DFT results

Compound, Case, Functional, Remark, Result
amorphous indium-zinc oxide (5:1 In:Zn), "O atom (bonded to 3 In; 3.80 Å from the defect) at interstitial H (charge +1; as a hydroxyl; nearest metals In at 2.6 Å, In at 2.7 Å, In at 2.8 Å, In at 2.9 Å and In at 3.0 Å)", LAK on r2SCAN geometries, such values missed their lab check; a learned potential made the glass, ¹⁷O QCC (C_Q) 4.22 MHz
amorphous In-Ga oxide (In:Ga = 1:1), "O atom (bonded to 2 In and 1 Ga; 2.94 Å from the defect) at an O vacancy (charge 0; the missing O was bonded to 2 In and 1 Ga; nearest metals Ga at 1.6 Å, In at 2.0 Å, In at 2.3 Å, In at 3.6 Å and In at 3.7 Å)", DFT (r2SCAN), such values missed their lab check; a learned potential made the glass, ¹⁷O QCC (C_Q) 5.96 MHz; electric-field-gradient (EFG) asymmetry η 0.49
amorphous indium-zinc oxide (2:1 In:Zn), "O atom (bonded to 1 In and 3 Zn; to 2 In and 3 Zn without the defect; 2.81 Å from the defect) at an O vacancy (charge +2; the missing O was bonded to 1 In and 3 Zn; nearest metals Zn at 1.8 Å, Zn at 2.0 Å, In at 2.7 Å, Zn at 2.7 Å and In at 3.3 Å)", DFT (r2SCAN), such values missed their lab check; a learned potential made the glass, ¹⁷O QCC (C_Q) 2.29 MHz; electric-field-gradient (EFG) asymmetry η 0.85
amorphous In-Ga-Zn oxide (In:Ga:Zn = 1:4:1), "O atom (bonded to 2 In and 2 Ga; 2.99 Å from the defect) at an O vacancy holding one H (charge -1; as H on metal; the missing O was bonded to 2 Ga and 1 Zn; nearest metals Ga at 1.5 Å, Ga at 1.5 Å, Zn at 2.1 Å, Zn at 3.5 Å and Zn at 3.6 Å)", LAK on r2SCAN geometries, "such values missed their lab check; a learned potential made the glass; metals trap two of the electrons, and in HSE06 such forms are almost never as stable as charge +1; the sign means little, as η is near 1", ¹⁷O QCC (C_Q) 4.11 MHz
amorphous indium-gallium oxide (2:1 In:Ga), "O atom (bonded to 2 In and 1 Ga; 2.91 Å from the defect) at interstitial H (charge -1; as H on metal; nearest metals In at 1.8 Å, In at 2.0 Å, Ga at 2.4 Å, Ga at 3.3 Å and Ga at 3.6 Å)", HSE06 on r2SCAN geometries, such values missed their lab check; a learned potential made the glass; usually not the lowest form at this charge, ¹⁷O QCC (C_Q) 5.65 MHz
amorphous In-Ga-Zn-O (In:Ga:Zn = 3:1:1), "O atom (bonded to 3 In; 3.61 Å from the defect) at an O vacancy holding two H (charge +2; as one H on metal and a hydroxyl; the missing O was bonded to 3 In and 1 Zn; nearest metals In at 2.1 Å, In at 2.2 Å, Zn at 2.7 Å, In at 2.7 Å and Zn at 2.9 Å)", DFT (r2SCAN), such values missed their lab check; a learned potential made the glass, ¹⁷O QCC (C_Q) 5.78 MHz; electric-field-gradient (EFG) asymmetry η 0.45
amorphous In2O3, "O atom (bonded to 4 In; 2.82 Å from the defect) at an O vacancy holding one H (charge +1; as H on metal; the missing O was bonded to 4 In; nearest metals In at 2.0 Å, In at 2.3 Å, In at 2.4 Å, In at 2.8 Å and In at 4.0 Å)", LAK on r2SCAN geometries, such values missed their lab check; a learned potential made the glass, ¹⁷O QCC (C_Q) -2.19 MHz
amorphous In-Ga oxide (In:Ga = 3:1), "O atom (bonded to 2 In and 2 Ga; to 1 In and 2 Ga without the defect; 2.97 Å from the defect) at an O vacancy (charge 0; the missing O was bonded to 3 In and 1 Ga; nearest metals Ga at 1.6 Å, In at 2.0 Å, In at 2.3 Å, In at 2.7 Å and Ga at 3.4 Å)", HSE06 on r2SCAN geometries, such values missed their lab check; a learned potential made the glass; it may ionize in a larger cell, ¹⁷O QCC (C_Q) 4.77 MHz
amorphous gallium-zinc oxide (1:5 Ga:Zn), "O atom (bonded to 1 Ga and 3 Zn; 2.83 Å from the defect) at an O vacancy holding one H (charge +1; as H on metal; the missing O was bonded to 1 Ga and 2 Zn; nearest metals Ga at 1.8 Å, Zn at 1.9 Å, Zn at 2.4 Å, Zn at 3.3 Å and Zn at 3.6 Å)", HSE06 on r2SCAN geometries, "such values missed their lab check; a learned potential made the glass; the sign means little, as η is near 1", ¹⁷O QCC (C_Q) -2.13 MHz
amorphous In-Ga-Zn-O (In:Ga:Zn = 1:2:1), "O atom (bonded to 1 In and 2 Ga; 3.23 Å from the defect) at interstitial H (charge -1; as a hydroxyl; nearest metals Ga at 2.3 Å, Ga at 2.3 Å, Zn at 2.8 Å, Zn at 3.0 Å and In at 3.0 Å)", LAK on r2SCAN geometries, "such values missed their lab check; a learned potential made the glass; metals trap two of the electrons, and in HSE06 such forms are almost never as stable as charge +1; includes a lasting rearrangement of the glass", ¹⁷O QCC (C_Q) 4.20 MHz
amorphous gallium-zinc oxide (1:2 Ga:Zn), "O atom (bonded to 1 Ga and 3 Zn at 1.85 to 2.07 Å), quenched structure 4, no defects", HSE06 on r2SCAN geometries, such values missed their lab check; a learned potential made the glass, ¹⁷O QCC (C_Q) 2.70 MHz
amorphous In-Ga-Zn-O (In:Ga:Zn = 1:1:2), "O atom (bonded to 1 In, 1 Ga and 2 Zn; 3.05 Å from the defect) at an O vacancy holding one H (charge -1; as H on metal; the missing O was bonded to 1 In, 1 Ga and 2 Zn; nearest metals In at 2.0 Å, Zn at 2.0 Å, Zn at 2.1 Å, Ga at 2.2 Å and Zn at 3.4 Å)", HSE06 on r2SCAN geometries, "such values missed their lab check; a learned potential made the glass; metals trap two of the electrons, and in HSE06 such forms are almost never as stable as charge +1", ¹⁷O QCC (C_Q) -1.43 MHz
amorphous gallium-zinc oxide (5:1 Ga:Zn), "O atom (bonded to 2 Ga and 1 Zn; 2.55 Å from the defect) at an O vacancy (charge 0; the missing O was bonded to 2 Ga and 1 Zn; nearest metals Ga at 1.2 Å, Ga at 1.6 Å, Zn at 2.5 Å, Ga at 3.1 Å and Ga at 3.3 Å)", HSE06 on r2SCAN geometries, such values missed their lab check; a learned potential made the glass, ¹⁷O QCC (C_Q) 5.11 MHz
amorphous gallium-zinc oxide (1:1 Ga:Zn), "O atom (bonded to 1 Ga and 3 Zn; 3.33 Å from the defect) at interstitial H (charge +1; as a hydroxyl; nearest metals Zn at 2.5 Å, Ga at 2.5 Å, Ga at 2.5 Å, Ga at 2.6 Å and Zn at 2.8 Å)", DFT (r2SCAN), such values missed their lab check; a learned potential made the glass; includes a lasting rearrangement of the glass, ¹⁷O QCC (C_Q) -3.29 MHz; electric-field-gradient (EFG) asymmetry η 0.41
amorphous In-Ga-Zn oxide (In:Ga:Zn = 10:1:1), "O atom (bonded to 4 In; to 3 In without the defect; 2.80 Å from the defect) at an O vacancy with one H 2.3 Å away (charge -1; as H on metal; the missing O was bonded to 3 In; the metals nearest to the vacant site are In at 1.5 Å, In at 1.9 Å, In at 2.3 Å, In at 3.1 Å and In at 3.5 Å)", DFT (r2SCAN), "such values missed their lab check; a learned potential made the glass; it may ionize in a larger cell; metals trap two of the electrons, and in HSE06 such forms are almost never as stable as charge +1", ¹⁷O QCC (C_Q) 3.00 MHz; electric-field-gradient (EFG) asymmetry η 0.67
amorphous Ga-Zn oxide (Ga:Zn = 2:1), "O atom (bonded to 3 Ga at 1.85 to 1.89 Å), defect-free, quenched sample 5", HSE06 on r2SCAN geometries, such values missed their lab check; a learned potential made the glass, ¹⁷O QCC (C_Q) 6.48 MHz